First-principles data

We ran ωB97M-V//ωB97X-D3(BJ) on the gas-phase dissociation SiMeF2⁺ → SiMeF⁺ + F (remark: not checked against measurements) and found that its 0 K dissociation energy is 6.28 eV.

When the gas-phase dissociation AlCl2(NMe2)⁻ → AlCl(NMe2) + Cl⁻ is calculated with ωB97M-V//ωB97X-D3(BJ) (remark: not checked against measurements), the 0 K dissociation energy is 2.20 eV.

When the gas-phase dissociation SiH(vinyl)⁺ → SiH⁺ + C2H3 is calculated with ωB97M-V//ωB97X-D3(BJ) (remark: not checked against measurements), the 0 K dissociation energy is 3.16 eV.

We ran ωB97M-V//ωB97X-D3(BJ) on the gas-phase dissociation InMe(OiPr)⁻ → InMe + OiPr⁻ (remark: not checked against measurements) and found that its 0 K dissociation energy is 1.95 eV.

We ran ωB97M-V//ωB97X-D3(BJ) on the gas-phase dissociation ZrCl2(NEt2)⁻ → ZrCl(NEt2)⁻ + Cl (remark: not checked against measurements) and found that its 0 K dissociation energy is 5.40 eV.

When the gas-phase dissociation SiMe(OEt)⁺ → Si(OEt) + CH3⁺ is calculated with ωB97M-V//ωB97X-D3(BJ) (remark: not checked against measurements), the 0 K dissociation energy is 5.12 eV.

We ran ωB97M-V//ωB97X-D3(BJ) on the gas-phase dissociation SiCl2(NMe2)⁺ → SiCl2 + NMe2⁺ (remark: not checked against measurements; a ground state's spin is unsure; the ion is taken intact, though it has a lower isomer) and found that its 0 K dissociation energy is 4.38 eV.

We ran ωB97M-V//ωB97X-D3(BJ) on ZrCl3(OSiH3)⁻(g) → ZrCl3(g) + SiH3O⁻(g) (remark: not checked against measurements) and found that its 0 K dissociation energy is 3.80 eV.

When the gas-phase dissociation Sn(OH)4⁺ → Sn(OH)3 + OH⁺ is calculated with ωB97M-V//ωB97X-D3(BJ) (remark: not checked against measurements), the 0 K dissociation energy is 6.07 eV.

When the gas-phase reaction TeH(SH)⁻ → TeH⁻ + SH is calculated with ωB97M-V//ωB97X-D3(BJ) (remark: not checked against measurements), the 0 K dissociation energy is 1.16 eV.

We ran ωB97M-V//ωB97X-D3(BJ) on gas-phase bond cleavage in HCO⁻ yielding CO + H⁻ (remark: not checked against measurements) and found that its 0 K dissociation energy is 0.20 eV.

We ran ωB97M-V//ωB97X-D3(BJ) on the gas-phase dissociation Zr(NEtMe)4⁻ → Zr(NEtMe)3 + NEtMe⁻ (remark: not checked against measurements; more diffuse functions might bind the anion more; the ion is at best metastable) and found that its 0 K dissociation energy is 2.96 eV.